Simulation summary

Crystal; Space group; Case; Method; Remark; Result
tetragonal tantalum niobium vanadium oxide (TaNb2VO10); P-4, No. 81; -; DFT-PBEsol; -; mean atomic volume 13.6 Å^3/atom
tetragonal ordered Ga0.875Al0.125Bi; P-4m2, No. 115; -; DFT-PBE; doubtful: it includes the strain energy of another functional's geometry; formation energy from the elements 0.04 eV/atom
orthorhombic strontium lead titanium oxide (SrPbTi2O6); Imm2, No. 44; +1.5% uniaxial strain parallel to [001]; DFT-r2SCAN; -; mean atomic volume 12.4 Å^3/atom
tetragonal zinc lutetium oxide (ZnLu2O4); I4/mmm, No. 139; -; SCAN; -; hole conductivity effective mass (directional harmonic mean) 0.709 m_e
orthorhombic LiMg14Ti intermetallic; Amm2, No. 38; -; DFT-PBE; doubtful: it includes the strain energy of another functional's geometry; formation energy from the elements 0.05 eV/atom
Cu2AuIn; F-43m; at 16 GPa; PBEsol+D3(BJ); -; "DOS near EF (about ±0.2 eV) 0.241 states/eV per atom; average electron speed at the Fermi level 13.40 10⁵ m/s"
rock-salt LaS; Fm-3m; -; DFT (LDA); -; "DOS near EF (about ±0.2 eV) 0.460 states/eV per atom; average electron speed at the Fermi level 8.711 10⁵ m/s"
IrNi2AgAl4; P4/mmm; -; PW91; doubtful: it includes the strain energy of another functional's geometry; formation energy from the elements -0.49 eV/atom
InGaAsSb; P3m1; -; DFT-PBE; -; "lattice constant a 4.371 Å; lattice parameter c 7.264 Å; mass density 5.267 g/cm3; average nearest-neighbor distance 2.656 Å; minimum first-shell distance around Sb 2.699 Å; maximum distance from Sb to its first-shell neighbors 2.780 Å"
elpasolite Cs2LiLaCl6; -; under 3 GPa pressure; PBEsol+D3(BJ); -; softest optical mode frequency at q = 0 (negative if unstable) 26.07 cm⁻¹
tetragonal In2AlPSb2; I-4m2, No. 119; -; PET-MAD-S 1.6 (machine-learned potential); -; "Hill-averaged shear modulus GH 24.31 GPa; E_VRH 62.97 GPa; C11 87.95 GPa; C12 24.31 GPa; C13 40.94 GPa; C33 73.03 GPa"
ZnGeS3; R3m; -; DFT (LDA); -; DOS near EF (about ±0.2 eV) 0.265 states/eV per atom